DD-r2SCAN predicts that a Co atom occupying a Si lattice site (Co_Si) in 3C-SiC (spin magnetic moments of 4 and 3 μB in charge states -1 and -2, respectively) (remark: the spin is unsure; such values missed their lab check) has a ΔE_rel at q = -1, initial geometry q = -2 of 0.25 eV, a dimensionless Huang–Rhys coupling constant S for the defect relaxing in charge state -1 from its charge -2 geometry of 2.9, an effective vibrational energy ħΩ of the charge -1 state along the -1/-2 configuration coordinate of 79 meV, a ΔE_rel at q = -2, initial geometry q = -1 of 0.25 eV, a dimensionless Huang–Rhys coupling constant S for the defect relaxing in charge state -2 from its charge -1 geometry of 2.8 and an effective vibrational energy ħΩ of the charge -2 state along the -1/-2 configuration coordinate of 80 meV. r²SCAN predicts that the 13 O atoms (those within 4 Å of the defect) at an O vacancy (charge +2; the missing O was bonded to 1 In, 1 Ga and 1 Zn; nearest metals Zn at 1.7 Å, Ga at 1.9 Å, In at 2.3 Å, Ga at 3.5 Å and Ga at 3.8 Å) in amorphous phase of In-Ga-Zn-O with 2:3:1 cation stoichiometry (remark: not checked against measurements; a learned potential made the glass; without the cell's charged background, about 0.2 eV higher per unit of positive charge) has an initial-state ⟨EB(defect) − EB(no defect)⟩ for the O 1s level of the same atoms of 0.34 eV.